Compound & Space group & Theory & Result \\
\hline
RbTaOBr4 & C2 & r2SCAN+rVV10 & electrons per atom (filled shells, Br 4p) 5.4; band centre from the valence band top (filled shells, Br 4p) -1.34 eV \\
MgEuBaAs$_2$ & Cmc2$_1$, no. 36 & r2SCAN+rVV10 & electrons per atom (filled shells, Ba 5p) 6.0; band centre from the Fermi level (filled shells, Ba 5p) -14.36 eV; electrons per atom (filled shells, Eu 5d) 1.7; electrons per atom (filled shells, Eu 4f) 6.9; band centre from the Fermi level (filled shells, Eu 4f) -0.23 eV; electrons per atom (filled shells, As 4s) 1.6 \\
Sn$_4$ZnAu$_3$Ca$_2$ & P-4m2, no. 115 & r2SCAN & electrons per atom (filled shells, Au 5d) 9.7; band centre from the Fermi level (filled shells, Au 5d) -5.10 eV; electrons per atom (filled shells, Zn 3d) 10; band centre from the Fermi level (filled shells, Zn 3d) -7.59 eV; electrons per atom (filled shells, Sn 5s) 1.6; band centre from the Fermi level (filled shells, Sn 5s) -7.56 eV \\
NbRuB & Pmma & r2SCAN & electrons per atom (filled shells, Nb 4d) 4.0; band centre from the Fermi level (filled shells, Nb 4d) -3.59 eV; electrons per atom (filled shells, Ru 4d) 7.2; band centre from the Fermi level (filled shells, Ru 4d) -3.59 eV; electrons per atom (filled shells, B 2p) 2.5; band centre from the Fermi level (filled shells, B 2p) -4.47 eV \\
AuPaI6 & P-1 & r2SCAN+rVV10 & electrons per atom (filled shells, Au 5d) 9.7; band centre from the valence band top (filled shells, Au 5d) -2.72 eV; electrons per atom (filled shells, Pa 6d) 2.8; electrons per atom (filled shells, Pa 5f) 1.7; band centre from the valence band top (filled shells, Pa 5f) -1.17 eV; electrons per atom (filled shells, I 5p) 5.1 \\
La3RuBi & Pnma & r2SCAN+rVV10 & electrons per atom (filled shells, Bi 6s) 1.6; band centre from the Fermi level (filled shells, Bi 6s) -10.86 eV; electrons per atom (filled shells, Bi 6p) 3.7; band centre from the Fermi level (filled shells, Bi 6p) -2.42 eV \\
AuPt$_6$Mn & P4/mmm, no. 123 & r2SCAN & electrons per atom (filled shells, Mn 3d) 5.5; band centre from the Fermi level (filled shells, Mn 3d) -2.88 eV; electrons per atom (filled shells, Pt 5d) 9.0; band centre from the Fermi level (filled shells, Pt 5d) -3.27 eV; electrons per atom (filled shells, Au 5d) 9.7; band centre from the Fermi level (filled shells, Au 5d) -4.43 eV \\
SnAu$_2$Ca$_3$ & P4/mmm, no. 123 & r2SCAN & electrons per atom (filled shells, Au 5d) 9.8; band centre from the Fermi level (filled shells, Au 5d) -4.68 eV; electrons per atom (filled shells, Sn 5s) 1.7; band centre from the Fermi level (filled shells, Sn 5s) -7.09 eV; electrons per atom (filled shells, Sn 5p) 3.5; band centre from the Fermi level (filled shells, Sn 5p) -1.90 eV \\
AuPbF$_4$ & P-1, no. 2 & r2SCAN+rVV10 & electrons per atom (filled shells, F 2p) 5.6; band centre from the valence band top (filled shells, F 2p) -3.13 eV \\
In4CrCl6 & P4/mnc & r2SCAN+U+rVV10 & electrons per atom (filled shells, In 5s) 1.8; band centre from the valence band top (filled shells, In 5s) -2.93 eV; electrons per atom (filled shells, In 5p) 0.9; electrons per atom (filled shells, Cr 3d) 4.6; band centre from the valence band top (filled shells, Cr 3d) -2.08 eV; electrons per atom (filled shells, Cl 3p) 5.4 \\
Ti$_3$Hf$_2$ScN$_6$ & C2/m, no. 12 & r2SCAN & electrons per atom (filled shells, Sc 3d) 1.6; band centre from the Fermi level (filled shells, Sc 3d) -4.33 eV; electrons per atom (filled shells, Hf 5d) 2.3; band centre from the Fermi level (filled shells, Hf 5d) -5.03 eV; electrons per atom (filled shells, Ti 3d) 2.5; band centre from the Fermi level (filled shells, Ti 3d) -3.71 eV \\
Sb2O3 & Fd-3m & r2SCAN+rVV10 & electrons per atom (filled shells, Sb 5s) 1.5; band centre from the valence band top (filled shells, Sb 5s) -5.56 eV; electrons per atom (filled shells, Sb 5p) 1.6; band centre from the valence band top (filled shells, Sb 5p) -2.91 eV; electrons per atom (filled shells, O 2p) 5.0; band centre from the valence band top (filled shells, O 2p) -2.59 eV \\